First-principles data

AM05 predicts that PtNiCuAl3 (P4mm) has a calculated VBM–CBM gap of 0.00 eV.
HSE03+SOC gives TiTa3C2P2 (P3m1) a calculated VBM–CBM gap of 0.00 eV.
evGW0@r2SCAN gives Cs2Bi2O5 (P1) a calculated VBM–CBM gap of 3.42 eV.
DSH gives PbBrI (P21/m) (-2% biaxial strain in the (100) plane) a calculated VBM–CBM gap of 3.84 eV.